First-principles data

[rev-vdW-DF2] Me-amd adsorbed on Rh(111), Me-amd: N,N'-dimethylacetamidinate: minimum bond length from adsorbed-species nitrogen to surface rhodium = 2.03 Å, longest C-N bond length in the adsorbate = 1.46 Å, intramolecular C–C bond length of the adsorbed species = 1.51 Å